Computed values

When Ga-As bond breaking by OH⁻(aq) in GaAs modeled as a GaCl₂(H₂O)-AsH₂ cluster (reactants plus 3 explicit H2O, etchant conc. 1 M, hydrolysis route) is calculated with ωB97M-V/SMD//B3LYP-D4 (remark: this method missed its lab check; the change with temperature is unreliable; the metal has fewer neighbors than in many solids, so may react far more easily than its film; the metal may hold too few waters; ωB97M-V's barriers on metals are below measured ones), the Gibbs energy barrier at 80 °C (largest rise from the reactants or any minimum reached first) is 108.2 kJ/mol and the log10 of the Eyring rate per bond in s⁻¹ (80 °C, 1 mol/L of etchant) is -3.1.